DFT results

GW (G₀W₀@HSE06) run on ordered In0.5Al0.25Ga0.25Te (I-42m, No. 121) finished: computed band gap = 0.53 eV
r2SCAN run on GeHfO7SiSn (P1, No. 1) finished: computed smallest direct gap = 3.428 eV
HSE06 run on ordered Rb0.5Na0.5SbS2 (C2, No. 5) finished: energy of formation = -0.73 eV/atom
HSE06 run on Sb2Te3 (Fdd2, No. 43) finished: computed band gap = 0.51 eV; vs expt.: Sb2Te3 (tetradymite, R-3m): band gap = 0.3 eV (298 K)
r2SCAN run on Mo3PtRh2 (P4/mmm, No. 123), at the lattice parameters of V3Rh2Pt finished: resistivity from phonons at 300 K (in the basal plane) = 8.694 μΩ cm, resistivity from phonons at 300 K (along c) = 12.68 μΩ cm, electron-phonon coupling constant λ = 0.292, electrons' mean free path at 300 K = 14.13 nm
PET-OMat-S (machine-learned potential) run on Ba2O4V (I4/mmm, No. 139) finished: bulk modulus = 89 GPa
PET-MAD-S 1.6 (machine-learned potential) run on InAl2PAs2 (I-4m2), -2% uniaxial strain along [110] finished: energy relative to the unstrained cell = 1.986 meV/atom, uniaxial stress, positive in tension = -1.296 GPa
HSE06+D3(BJ) run on Al2Br6Ra (R3, No. 146), at the lattice parameters of RaGa2Br6 finished: computed smallest direct gap = 4.446 eV
vdW-DF-cx run on LiN2V (I-42d, No. 122) (remark: without LO-TO splitting) finished: top optical phonon = 898 cm-1
AM05 run on Mo2V (P-3m1, No. 164) finished: computed band gap = 0.00 eV
r2SCAN run on B2GeMgO6 (R-3, No. 148) finished: lattice constant a = 4.576 Å, lattice constant c = 14.37 Å, density = 4.102 g/cm³, mean distance to the nearest neighbour = 1.503 Å
r2SCAN run on ordered Ga0.75Al0.25As (R3m, No. 160), at the lattice parameters of Ga3AlP4 finished: lowest optical phonon at the zone centre (negative if imaginary) = 48.42 cm⁻¹